Q: What does DFT-HSE06 give for Ga substituting for In (site 2 of 2) in In2Al5As5Sb2 in Cm (1 in 6) (remark: doubtful: it includes the strain energy of another functional's geometry)?
A: The energy of substitution is -0.19 eV.

Q: What does OFR2 give for a Si atom occupying a Ga lattice site (SiGa) in cubic CoGaSn in F-43m, #216 (1/8 substitution)?
A: The energy of substitution is 0.00 eV.

Q: What does DFT-r2SCAN give for Zn substituting for Cu in SrNiCuGa in R3m (1 in 8) (remark: doubtful)?
A: The energy of substitution is -0.21 eV.

Task: estimate the DFT (LDA) result for P substituting for As (next to 6 Os and 3 Zr) in ZrOsAs in P31m (1 in 9) (remark: doubtful: it includes the strain energy of another functional's geometry).
Answer: energy of substitution -1.10 eV

Q: What does DFT-HSE06 give for a Mg atom occupying a Sb lattice site (MgSb) in tetragonal LiCu2SbSe4 in I-42m, #121 (1/4 substitution)?
A: The energy of substitution is 0.62 eV.

Q: What does PET-OMat-S (machine-learned potential) give for a Lu atom occupying a Ba lattice site (LuBa) (8-fold site) in tetragonal Ba3In2O6 in I4/mmm, #139 (1/9 substitution)?
A: The energy of substitution is -1.61 eV.

Q: What does DFT-PBEsol give for a Cd atom occupying an In lattice site (CdIn) (site 1 of 2) in hexagonal In2AlAs3 in P63mc, #186 (1/16 substitution)?
A: The energy of substitution is 0.69 eV.

Q: What does GAM give for Pb substituting for Cu in CuCdAlTe3 in Cm (1 in 6) (remark: doubtful: it includes the strain energy of another functional's geometry)?
A: The energy of substitution is 0.87 eV.

Task: estimate the r2SCAN+rVV10 result for a P atom occupying an O lattice site (PO) in tetragonal SrCu2O2 in I41/amd, #141 (1/20 substitution) (remark: doubtful: it includes the strain energy of another functional's geometry).
Answer: energy of substitution 3.96 eV

Q: What does DFT-r2SCAN give for an Au atom occupying a Cu lattice site (AuCu) in cubic TaCo4Cu in F-43m, #216 (1/4 substitution)?
A: The energy of substitution is -0.26 eV.

Task: estimate the DFT-r2SCAN result for a Nb atom occupying a Ti lattice site (NbTi) in cubic TiMnFe4 in F-43m, #216 (1/4 substitution) (remark: doubtful).
Answer: energy of substitution 0.09 eV

Task: estimate the PET-OMat-S (machine-learned potential) result for a Ti atom occupying a Sb lattice site (TiSb) in cubic CuSbF6 in Fm-3m, #225 (1/4 substitution).
Answer: energy of substitution -5.09 eV

Q: What does DFT (LDA) give for a Cl atom occupying a S lattice site (ClS) (site 1 of 2) in trigonal ordered InTe0.125S0.25Se0.625 in P3m1, #156 (1/6 substitution) (remark: doubtful: it includes the strain energy of another functional's geometry)?
A: The energy of substitution is 0.49 eV.

Task: estimate the N12 result for an As atom occupying a S lattice site (AsS) in tetragonal ordered Mg0.5Hg0.5S in I-42d, #122 (1/16 substitution) (remark: doubtful: it includes the strain energy of another functional's geometry).
Answer: energy of substitution 2.33 eV

Task: estimate the r2SCAN+D3(BJ)-ATM result for a Te atom occupying an As lattice site (TeAs) (site 1 of 2) in orthorhombic ordered Ga0.5Al0.5P0.25As0.75 in Fmm2, #42 (1/12 substitution).
Answer: energy of substitution 1.35 eV

Task: estimate the DFT (LDA) result for a Ge atom occupying an In lattice site (GeIn) (next to 2 In and 10 Sr) in monoclinic Sr7In3O2 in P2/m, #10 (1/6 substitution) (remark: doubtful: it includes the strain energy of another functional's geometry).
Answer: energy of substitution -0.05 eV

Task: estimate the MACE-MPA-0 (machine-learned potential) result for a Ti atom occupying a vanadium lattice site (Ti_V) in monoclinic Sr2VN3 in C2/c, #15 (1/4 substitution).
Answer: energy of substitution 0.14 eV

Q: What does DFT-HSE06 give for In substituting for Au in Nb3AuN in R-3m (1 in 7)?
A: The energy of substitution is 0.51 eV.

Task: estimate the DFT-HSE06 result for a Te atom occupying a S lattice site (TeS) in tetragonal ordered KNaS0.5Se0.5 in P4mm, #99 (1/4 substitution) (remark: doubtful: it includes the strain energy of another functional's geometry).
Answer: energy of substitution 0.25 eV

Q: What does MACE-MPA-0 (machine-learned potential) give for a Zn atom occupying a Ni lattice site (ZnNi) in hexagonal LaNiP in P63/mmc, #194 (1/12 substitution)?
A: The energy of substitution is 0.67 eV.

Task: estimate the SOGGA result for a K atom occupying a Ba lattice site (KBa) in orthorhombic BaMg2Ga6 in Immm, #71 (1/4 substitution) (remark: doubtful: it includes the strain energy of another functional's geometry).
Answer: energy of substitution 1.52 eV

Task: estimate the MACE-MPA-0 (machine-learned potential) result for Mg substituting for Cu in stannite Cu2HgSnSe4 in I-42m (1 in 8).
Answer: energy of substitution -1.60 eV

Task: estimate the DFT-HSE06 result for an In atom occupying a Pt lattice site (InPt) (next to 6 Se) in a sheet of ordered PtS0.5Se1.5 (1/12 substitution) (remark: doubtful: it includes the strain energy of another functional's geometry).
Answer: energy of substitution 1.02 eV

Q: What does DFT-r2SCAN give for Sb substituting for In in delafossite AgInO2 in R-3m (1 in 7) (remark: doubtful)?
A: The energy of substitution is 1.98 eV.

Q: What does r2SCAN+SOC give for a Sb atom occupying a S lattice site (SbS) (next to 5 Cd and 1 Sn) in tetragonal Cd3SnS4 in P4/mmm, #123 (1/16 substitution) (remark: doubtful: it includes the strain energy of another functional's geometry)?
A: The energy of substitution is 1.89 eV.

Task: estimate the DFT-r2SCAN result for a Cd atom occupying a Mn lattice site (CdMn) in theta-MnN in I4/mmm, #139 (1/16 substitution) (remark: doubtful).
Answer: energy of substitution 3.09 eV

Q: What does rVV10 give for a F atom occupying a S lattice site (FS) (site 4 of 4) in 6R-TaS2 (1/16 substitution)?
A: The energy of substitution is -1.72 eV.

Task: estimate the PET-OMat-S (machine-learned potential) result for Cu substituting for Nb in LiNbO2 in P63/mmc (1 in 8).
Answer: energy of substitution 4.12 eV

Task: estimate the r2SCAN+rVV10+SOC result for a Bi atom occupying a Zn lattice site (BiZn) in kesterite-type Cu2ZnSnS4 (1/4 substitution) (remark: doubtful: it includes the strain energy of another functional's geometry).
Answer: energy of substitution 3.31 eV

Task: estimate the r2SCAN+D3(BJ) result for a Sn atom occupying a Se lattice site (Sn_Se) in 1T-VSe2 in P-3m1, #164 (1/18 substitution) (remark: doubtful: it includes the strain energy of another functional's geometry).
Answer: energy of substitution 1.33 eV

Q: What does DFT-PBEsol give for Nb substituting for Hf in Hf2S in P63/mmc (1 in 16)?
A: The energy of substitution is 0.87 eV.

Q: What does DFT-PBEsol give for a Bi atom occupying a Ga lattice site (BiGa) in Ta2GaC MAX phase (1/8 substitution)?
A: The energy of substitution is 2.00 eV.